Within DFT-r2SCAN, orthorhombic Ti2VSi6 in C222 is found to have a mean density of states in a window of roughly ±0.4 eV centred on EF of 0.346 states/eV per atom. Within DFT-PBEsol, the neutral point defect V(Pt) (next to 1 Ca, 4 Pt, 3 Sn and 3 Y) in hexagonal CaYPt4Sn2 in P-6m2 (32-site supercell) is found to have a mean density of states in a window of roughly ±0.4 eV centred on EF of 0.501 states/eV per atom.